Computed values

[PBEsol ΔSCF on r2SCAN+rVV10 geometries] (OH + H)/Si(100)-(2×1) (one pair per dimer, all OH on one side of the row), surface Si atom (bonded to 3 Si, and to Si of the adsorbate; 1.5 Å below the adsorbate-free surface's top heavy atom) beside reacted Si2H6 (split into SiH3 (on Si) and H4OSi (with OH from the slab, with no bond to the surface)), adsorbed at an areal density of 0.85/nm² (remark: its lab check passed, but had no case like this; other products may be lower): BE(Si 2p3/2) relative to E_vac of the surface prior to adsorption (single-line experimental calibration) = 103.85 eV, Si 2p3/2 core-level shift with respect to the substrate line = 0.14 eV
[rev-vdW-DF2] elementary step SiBr2* + * → SiBr* + Br* on Mo3Si(110) with Si termination: dTS(Br-Si), breaking bond = 2.94 Å, magnitude of the imaginary vibrational wavenumber at the saddle point, slab kept rigid = 137 cm⁻¹, net atomic Bader charges summed over the adsorbate in the transition state = -0.49 e, ΔE_ZPE‡ for the forward reaction = -0.02 eV
[r2SCAN meta-GGA] monoclinic (P21/c) HfO2 with uncompensated vacancies on 3.12% of the O sites, clamped to the polar phase's (001) plane at 0% biaxial strain, in its own lowest orientation, Hf32O62 cell (remark: not checked against measurements): shortest cell edge in the pseudocubic setting = 5.028 Å, intermediate pseudocubic lattice parameter = 5.245 Å, longest pseudocubic axis = 5.263 Å
[HSE06 hybrid DFT] Al_In point defect close to the interface of amorphous HfO2 on amorphous In3GaZn2O8, 1.5 Å into the a-In3GaZn2O8 from interface 1 (remark: one site in one model; a metastable level; the glass itself may hold the carrier; this method missed its lab check): (+1/0) charge transition level above the VBM of amorphous In3GaZn2O8 = 0.62 eV
[DFT (PBEsol)] rutile TiO2 with 1 Dy for Ti and 1 F for O in 8 formula units, lowest arrangement found, stress-free, space group Cm, the ideal rutile cell's axes a ≤ b (remark: the same calculation in PBEsol on the r2SCAN+rVV10 structure missed its lab check): a-axis high-frequency permittivity ε∞ = 5.98, bb component of the electronic dielectric tensor = 5.98, electronic (ion-clamped) permittivity along c = 6.81
[r2SCAN-D4//ωB97X-D3(BJ)] gas-phase dissociative ionization e⁻ + InH3(SMe2) → InH2(SMe2) + H⁺ + 2 e⁻ (remark: not checked against measurements): Eth (thermochemical, 0 K) = 16.62 eV
[RPBE on r2SCAN+rVV10 geometries] one Al atom on suspended single-layer 1T-PtSe2 with a closest-spaced pair of V_Se, one per face (remark: not checked against measurements; leaving the opening costs more): Eb for penetration through the sheet, from the landing site = 0.73 eV
[DFT-LDA] TiO2:La,Cl (rutile, 1 La_Ti + 1 Cl_O in 8 f.u.), most stable arrangement identified, unstressed, Imm2 (No. 44), ideal rutile frame with a ≤ b, mechanically clamped monodomain at 0 K (remark: the same calculation in r2SCAN+rVV10 missed its lab check; a very soft mode makes the permittivity uncertain along one axis; the cell is polar, so this may be a frozen ferroelectric's response; undoped rutile TiO2 comes out much too soft): lowest principal value of the static dielectric constant κ = 16.2, principal static dielectric constant ε2 (ε1 ≤ ε2 ≤ ε3) = 37.3, highest principal value of the static permittivity tensor = 91.1